Calculated properties

ScFBrI (R3m) by vdW-DF2 => volume 25.4 Å³ per atom
Y<sub>6</sub>In<sub>2</sub>O (Fm-3m) by r2SCAN => volume 25.3 Å³ per atom
Cs2NaIrCl6 (P-3m1) by HSE06 => calculated E<sub>g</sub> 3.64 eV
TiMo<sub>2</sub>B<sub>4</sub> (Immm) by PBEsol => D(E) averaged from about 0.2 eV below to about 0.2 eV above E<sub>F</sub> 0.363 states/eV per atom, Hill shear modulus 227.1 GPa, Young's modulus E in the Hill approximation 546.3 GPa, Poisson's ratio (Voigt–Reuss–Hill average) 0.203, longitudinal sound velocity v<sub>l</sub> (polycrystalline) 9.225 km/s, polycrystalline transverse sound velocity 5.632 km/s
Li<sub>2</sub>SnSSe<sub>2</sub> (Imm2) by LC-ωPBE => calculated lowest direct band-gap energy E<sub>dir</sub> 6.772 eV, Hill shear modulus 14.57 GPa, Young's modulus E in the Hill approximation 38.34 GPa, Poisson's ratio (Voigt–Reuss–Hill average) 0.316, longitudinal sound velocity v<sub>l</sub> (polycrystalline) 3.776 km/s, polycrystalline transverse sound velocity 1.958 km/s
Ba<sub>2</sub>SrInN (P4/mmm) by MACE-MPA-0 (machine-learned potential) => Hill shear modulus 15.64 GPa, Young's modulus E in the Hill approximation 40.09 GPa, elastic stiffness constant C<sub>11</sub> 52.09 GPa, elastic stiffness constant C<sub>12</sub> 20.06 GPa, elastic stiffness constant C<sub>13</sub> 21.90 GPa, elastic stiffness constant C<sub>33</sub> 44.22 GPa
SiGe (P4<sub>3</sub>22), uniaxially strained by +2.4% along [001] by Tersoff (force field) => volume 21.5 Å³ per atom
LaPt<sub>2</sub>CuSi<sub>2</sub> (P-3m1) by HSE06 => calculated E<sub>g</sub> 0.00 eV
YRhPt (Imma) by MACE-MPA-0 (machine-learned potential) => formation enthalpy -0.94 eV atom⁻¹
Ba3In2O6 (I4/mmm), +1% uniaxial strain along [110] by PBEsol => total energy per atom referenced to zero strain 0.826 meV per atom, uniaxial stress (tension positive) 1.548 GPa
PdNi3Si4 (Amm2), +1% biaxial strain in the (100) plane by SevenNet-0 (machine-learned potential) => total energy per atom referenced to zero strain 0.942 meV per atom, ⟨σ<sub>∥</sub>⟩ (tension positive) 1.169 GPa
Zr<sub>2</sub>N<sub>2</sub>O (C2/m) by r2SCAN (remark: without LO-TO splitting) => highest Γ-point phonon frequency 695 1/cm
LaPtAsO<sub>6</sub> (P312), fixed LaPtSbO<sub>6</sub> cell by LDA (remark: without LO-TO splitting) => highest Γ-point phonon frequency 667 1/cm
Ag<sub>2</sub>ZnSiSSe<sub>3</sub> (Cm) by PET-OMat-S (machine-learned potential) (remark: without LO-TO splitting) => highest Γ-point phonon frequency 441 1/cm
Nb<sub>3</sub>W<sub>5</sub> (Im-3m) by PBEsol => bulk modulus K 270 GPa
Ti2V2Au (I4/mmm) by r2SCAN => formation enthalpy -0.22 eV atom⁻¹